Task: estimate the r2SCAN+D3(BJ) result for PbSiC [#44].
Answer: energy of formation 0.94 eV/atom

Task: estimate the vdW-DF3-opt1 result for the zinc cadmium telluride Zn2CdTe3 [#36].
Answer: energy of formation -0.38 eV/atom

Q: What does r2SCAN meta-GGA give for LaMn2AlGaSi [P4mm] (remark: doubtful: it relaxed to a cell whose proportions differ from the given one's by over 8%)?
A: The energy of formation is -0.32 eV/atom.

Q: What does r2SCAN meta-GGA give for intermetallic Ti2NiAl3 [#166]?
A: The energy of formation is -0.53 eV/atom.

Task: estimate the DFT-LDA result for the calcium gold silicide Ca2Au3Si [#166] (remark: doubtful: it includes the strain energy of another functional's geometry).
Answer: energy of formation -0.65 eV/atom

Task: estimate the PET-OMAD-S (machine-learned potential) result for Cd6SeSTe4 [#5].
Answer: energy of formation -0.35 eV/atom

Task: estimate the r2SCAN meta-GGA result for SrO3 [Aea2].
Answer: energy of formation -1.51 eV/atom

Q: What does DFT-LDA give for Ba2PdCuSb2 [P-6m2]?
A: The energy of formation is -0.81 eV/atom.

Task: estimate the DFT-LDA result for Cs2KRuH6 [Fm-3m].
Answer: energy of formation -0.26 eV/atom

Q: What does r2SCAN+SOC give for Zr2SnN [P63/mmc]?
A: The energy of formation is -1.23 eV/atom.

Task: estimate the HSE06 hybrid DFT result for ScLuAs2O8 [#119].
Answer: energy of formation -2.41 eV/atom

Task: estimate the r2SCAN meta-GGA result for KRbH2I4 [I422].
Answer: energy of formation -0.98 eV/atom

Task: estimate the r2SCAN meta-GGA result for K2BaTa2O7 [I4/mmm].
Answer: energy of formation -2.99 eV/atom

Task: estimate the SG4 result for the copper aluminum chloride CuAlCl4 [#82].
Answer: energy of formation -1.10 eV/atom

Q: What does HSE06 hybrid DFT give for the iron zinc silicide Fe6ZnSi [#123]?
A: The energy of formation is -0.04 eV/atom.

Task: estimate the HSE06 hybrid DFT result for intermetallic SrAg2Zn [#166].
Answer: energy of formation -0.21 eV/atom

Q: What does PET-OMat-S (machine-learned potential) give for B4Al2PSb5 [P3m1]?
A: The energy of formation is 0.23 eV/atom.

Q: What does r2SCAN meta-GGA give for AlGa2BP4 [#156]?
A: The energy of formation is -0.36 eV/atom.

Task: estimate the DFT (PBEsol) result for Ag3LiGe2O6 [#4].
Answer: energy of formation -1.12 eV/atom

Task: estimate the MS1 result for the calcium magnesium aluminum selenide CaMg2Al2Se6 [#1] (remark: doubtful: it includes the strain energy of another functional's geometry).
Answer: energy of formation -1.24 eV/atom

Q: What does AM05 give for the tantalum niobium silicide TaNb2Si2 [#127]?
A: The energy of formation is -0.73 eV/atom.

Task: estimate the rMS-RPBEl result for SrCuNiP2 [I-4m2].
Answer: energy of formation -0.59 eV/atom

Task: estimate the MACE-MPA-0 (machine-learned potential) result for Pb4MgSe2Te3 [R3m].
Answer: energy of formation -0.56 eV/atom

Task: estimate the DFT (PBEsol) result for Si2Te3S [C2].
Answer: energy of formation -0.15 eV/atom

Task: estimate the r2SCAN meta-GGA result for HfGeO4 [I-4m2].
Answer: energy of formation -2.77 eV/atom

Task: estimate the DFT-LDA result for intermetallic Y3ScIr4 [#123] (remark: doubtful: it includes the strain energy of another functional's geometry).
Answer: energy of formation -0.81 eV/atom

Q: What does r2SCAN+D3(BJ) give for Mg2AsPS6 [#146]?
A: The energy of formation is -0.87 eV/atom.

Q: What does BLYP give for intermetallic CaGa6 [#123] (remark: doubtful: it includes the strain energy of another functional's geometry)?
A: The energy of formation is -0.19 eV/atom.

Q: What does r2SCAN meta-GGA give for PbSn5C4Ge2 [#1]?
A: The energy of formation is 0.72 eV/atom.

Q: What does SevenNet-0 (machine-learned potential) give for intermetallic TiW2Sn [#40]?
A: The energy of formation is -0.14 eV/atom.

Task: estimate the rSCAN result for Ag4KCsRb2Te4 [#12] (remark: doubtful: it includes the strain energy of another functional's geometry).
Answer: energy of formation -0.74 eV/atom

Task: estimate the HSE06 hybrid DFT result for ZrNbCN [#160].
Answer: energy of formation -1.20 eV/atom